{"compound": "Ru (ruthenium)", "space_group": "P63/mmc", "system": "In solute–vacancy exchange jump into a neighboring Ru site, d = 2.7 Å, Δ(x, y, z) = (1, 1, 0) in fractional coordinates", "method": "LAK + a wind-force scattering model", "remark": "the same calculation in r2SCAN missed its lab check; its sign is often wrong in transition metals", "electromigration wind-force coefficient K, Z*_wind × ρ, with j parallel to the jump vector (negative = force in the direction of electron flow) [μΩ cm]": 59}